DFT results

DFT (r2SCAN) gives the (211) face of Cr2Zr (#141) a surface energy per unit area of 1.96 J/m². ensemble Monte Carlo (on r²SCAN's valleys corrected by HSE06) gives GaAgGeSe4 (#82) (bands: hse06, direction: fastest, kelvin: 300, field: 100, length: 50) a peak electron drift velocity of 1.15 10⁷ cm/s, a field strength at which the electron drift velocity rises to 90% of its maximum of 16 kV/cm, an electric field at peak electron drift velocity of 22 kV/cm, a percentage fall in electron velocity from its maximum on doubling the field of 21 %, an electron drift velocity vd at E = 100 kV/cm of 0.70 10⁷ cm/s and an ensemble-averaged electron energy at a field strength of 100 kV/cm of 0.373 eV. DFT (r2SCAN) predicts that Sc3Hf3Os4Ir2 (Pmm2) has a bulk resistivity at room temperature of 2.9 μΩ·cm. AMSET without the carriers' screening of phonons (r²SCAN's bands fitted to HSE06's, with spin-orbit coupling) gives wurtzite BeTe (temperature: 900, bands: hse06, carriers: electrons, doping: 19) an AMSET-calculated electron mobility μe at 900 K of 44 cm²/Vs, an electron mobility μe at 900 K along the second-highest-mobility axis (AMSET) of 56 cm²/Vs, a relative contribution of polar optical phonons to electron scattering in the pure crystal at 900 K of 63 %, a 1/τ_POP (electrons, pure crystal, 900 K) of 62.9 per ps, an AMSET carrier mobility at an n-type doping level of 10¹⁹ cm⁻³ and T = 900 K of 31 cm²/Vs and an n-type electrical conductivity from AMSET at a carrier density of 10¹⁹ cm⁻³ and T = 900 K of 50 S/cm.